Computed values

Within DFT-r2SCAN, the (211) facet of cubic Bi2O3 in I213 (remark: perhaps lowered by a distortion) is found to have a surface energy σ of 0.29 J m⁻².
TaNb2Pb in P4/nmm was studied in DFT-r2SCAN, where its net magnetic moment μ equals 0.00 μB per atom.
LaCeN2 in R-3m was studied in DFT-r2SCAN (remark: the magnetic order is undecided), where its largest local moment equals 0.55 μB, its magnetization equals 0.00 T, its unsigned degree of spin polarisation at EF equals 0.00 % and its min(E_non-FM) − EFM equals -1 meV per magnetic atom.
The (001) facet of monoclinic CHS3 in P21 was studied in HSE06, as a correction to r2SCAN+rVV10, where its IP (HSE06) equals 5.34 eV and its electron affinity (EA) from the HSE06 hybrid functional equals 3.21 eV.
Within DFT-r2SCAN, Fe3Co2B3 in I-42m is found to have a volume per atom of 8.8 Å³/atom.
Within DFT-r2SCAN, the (111) facet of orthorhombic Hf5As4 in Cmce is found to have a surface energy σ of 1.21 J m⁻².
The (110) surface of Cs2AuSi in I-42m was studied in DFT-r2SCAN, where its surface energy σ equals 0.08 J m⁻².
orthorhombic NiMnF8 in Imm2 was studied in r2SCAN+rVV10, where its net magnetic moment μ equals 0.00 μB per atom.
Within r2SCAN+rVV10, hexagonal RbKAgSeCl in P63mc is found to have a volume per atom of 29.7 Å³/atom.
Within r2SCAN+rVV10, the (11-2) facet of monoclinic CeTe2I2 in C2/m is found to have a surface energy σ of 0.20 J m⁻².
monoclinic SrGa4O7 in C2/c was studied in DFT-r2SCAN, where its elongation of the crystal's equilibrium form equals 1.13, its Wulff shape flatness equals 1.08, its Wulff area fraction of the main facet family equals 28 %, its mean surface energy of the equilibrium morphology equals 1.12 J m⁻², its E_form (5 nm NP) equals -2.176 eV atom⁻¹ and its sphericity of the Wulff shape equals 0.94.
Within DFT-r2SCAN, orthorhombic Si2ON2 in Pbcn is found to have an E_form of -1.83 eV atom⁻¹. Experimentally, Si2ON2 (sinoite, Cmc21) has a formation enthalpy of -887.5 kJ/mol (298.15 K).
Within DFT-r2SCAN, the (001) surface of BaSrTi2O6 in P4/mmm is found to have a surface energy σ of 1.11 J m⁻².
Within DFT-HSE06, tetragonal K2TaNbO6 in P4mm is found to have an E_form of -2.66 eV atom⁻¹.
Within r2SCAN+rVV10, the (100) facet of tetragonal B2AsP in I-42d is found to have a surface energy σ of 2.03 J m⁻².
cation-ordered wurtzite Zn3WN4 was studied in r2SCAN+rVV10, where its ρ equals 7.50 g cm⁻³, its decomposition energy (negative if stable) equals -172 meV/atom and its cohesive energy Ec equals 4.53 eV atom⁻¹.
trigonal La9C48O8 in P-3m1 was studied in r2SCAN+rVV10, where its elongation of the crystal's equilibrium form equals 1, its Wulff shape flatness equals 8.17, its Wulff area fraction of the main facet family equals 74 %, its mean surface energy of the equilibrium morphology equals 0.68 J m⁻² and its sphericity of the Wulff shape equals 0.50.
triclinic Ba24HgHf5O34(O2) in P1 was studied in r2SCAN0, where its volume per atom equals 18.4 Å³/atom.
orthorhombic BaY2S4 in Pnma was studied in DFT-HSE06, where its calculated direct gap Eg^dir equals 2.65 eV and its calculated Eg^SOC equals 2.64 eV.
cubic Ba2HfZrO6 in Fm-3m was studied in DFT-r2SCAN, where its ρ equals 7.22 g cm⁻³, its decomposition energy (negative if stable) equals 0 meV/atom and its cohesive energy Ec equals 6.94 eV atom⁻¹.
Within r2SCAN+rVV10, orthorhombic Cs2Zn3Se4 in Ibam is found to have a calculated energy band gap of 2.90 eV.
orthorhombic CuIrTe2 in Pnnm was studied in r2SCAN+rVV10, where its rigidity modulus equals 41 GPa and its elastic modulus (E) equals 110 GPa.
rhombohedral Li2TiCl6 in R-3 was studied in DFT-HSE06, where its calculated energy band gap equals 3.41 eV.
A neutral Pd vacancy in TiAl3-type TaPd3 was studied in r2SCAN with the RPA's correction, where its V_Pd formation energy (RPA-corrected) equals 2.28 eV.
cubic Ti6Ta2Co17Al6Si in Fm-3m was studied in DFT-r2SCAN, where its largest local moment equals 1.89 μB, its magnetization equals 0.39 T, its unsigned degree of spin polarisation at EF equals 74 % and its min(E_non-FM) − EFM equals 9 meV per magnetic atom.
Within r2SCAN+rVV10, trigonal Pb8Tb18NiI18 in P-3m1 (remark: 4f levels left out) is found to have a calculated energy band gap of 0.00 eV.
The (01-13) facet of trigonal Co3Ni2BeGe3 in P3m1 was studied in DFT-r2SCAN, where its surface energy σ equals 1.08 J m⁻².
MgCu4Sn-type LuMgNi4 was studied in DFT-r2SCAN, where its volume per atom equals 13.5 Å³/atom.
Within r2SCAN+U, zircon ScVO4 is found to have a ρ of 3.77 g cm⁻³ and a decomposition energy (negative if stable) of -53 meV/atom. In the lab, it shows a density of 3600 kg/m³.
rhombohedral Ga13BiAs12 in R3 was studied in DFT-r2SCAN, where its net magnetic moment μ equals 0.00 μB per atom.
orthorhombic BeSiAs2 in Pmc21 was studied in r2SCAN+rVV10, where its rigidity modulus equals 63 GPa and its elastic modulus (E) equals 152 GPa.
monoclinic LaMoO4 in C2/c was studied in r2SCAN+U, where its K0 equals 131 GPa.